- glassy Si₄O₅N₂, one Ar atom, solute at rest in its lowest-energy site in one amorphous cell, centred 2.66 Å from the nearest atom of the solute-free host, minimum solute–host separation r(Ar–O) = 2.81 Å: r2SCAN+rVV10 (remark: a learned potential made the glass) highest harmonic normal-mode frequency of the gas species with the glass network fixed 160 cm^-1, guest harm. vib. freq. (2nd highest, glass fixed) 100 cm^-1, 3rd highest harmonic frequency of the guest (host atoms fixed) 60 cm^-1
- the gas-phase ligand exchange Al(C2H5)3 + Si2H6 → AlH(C2H5)2 + CH3CH2SiH2SiH3: ωB97X-D3(BJ) ΔS of reaction at 1 bar and 298 K 24.8 J/(mol K), ΔZPE of reaction 1.2 kJ mol⁻¹